DFT results

At the LDA level, ordered SrLaAgSe0.5S2.5 in #8 (remark: doubtful: it includes the strain energy of another functional's geometry) shows a formation energy referenced to the C2/m phases of SrLaAgSe3 and SrLaAgS3 of 11.58 meV per atom.